First-principles data

formula; symmetry; method; result
monoclinic I8KTe2; C2/m; r²SCAN+rVV10; centroid of the occupied I 5p PDOS (E_F = 0) -2.08 eV
orthorhombic Bi2In6Ir; Amm2; r²SCAN+rVV10; "centroid of the occupied Bi 6s PDOS (E_F = 0) -10.82 eV; number of electrons in occupied 6p states per Bi atom 3.2; centroid of the occupied Bi 6p PDOS (E_F = 0) -2.89 eV"
HfVCAs; P-3m1; r²SCAN; "centroid of the occupied As 4s PDOS (E_F = 0) -11.72 eV; number of electrons in occupied 4p states per As atom 3.6; centroid of the occupied As 4p PDOS (E_F = 0) -3.83 eV"
rhombohedral GaInMnS4; R3m; r²SCAN+rVV10; "centroid of the occupied Ga 4s PDOS (E_F = 0) -9.49 eV; number of electrons in occupied 4p states per Ga atom 1.6; number of electrons in occupied 3p states per S atom 4.7; centroid of the occupied S 3p PDOS (E_F = 0) -4.23 eV"
La4PS3; Pm-3m; r²SCAN+rVV10; centroid of the occupied S 3p PDOS (E_F = 0) -4.56 eV
rhombohedral K4NaPa3Se8; R-3m; r²SCAN+rVV10; centroid of the occupied Se 4p PDOS (E_F = 0) -3.42 eV
monoclinic CaNpPdSe3; P21/m; r²SCAN; centroid of the occupied Se 4p PDOS (E_F = 0) -2.92 eV
Bi2Te3-type In2Te3; R-3m; r²SCAN+rVV10; centroid of the occupied Te 5p PDOS (E_F = 0) -2.30 eV
monoclinic Eu2NaTe3; C2/c; r²SCAN+rVV10; centroid of the occupied Te 5p PDOS (E_F = 0) -1.66 eV
monoclinic As2Cu2Se5; C2/m; r²SCAN+rVV10; centroid of the occupied Se 4p PDOS (E_F = 0) -3.36 eV
Yb4Rh7As6; Im-3m; r²SCAN; "centroid of the occupied As 4s PDOS (E_F = 0) -11.98 eV; number of electrons in occupied 4p states per As atom 3.4; centroid of the occupied As 4p PDOS (E_F = 0) -4.25 eV"
TlMnZrTe3; Cmcm; r²SCAN+rVV10; "centroid of the occupied Zr 4d PDOS (E_F = 0) -2.72 eV; number of electrons in occupied 5s states per Te atom 1.8; centroid of the occupied Te 5s PDOS (E_F = 0) -11.67 eV; number of electrons in occupied 5p states per Te atom 4.5; centroid of the occupied Te 5p PDOS (E_F = 0) -3.19 eV"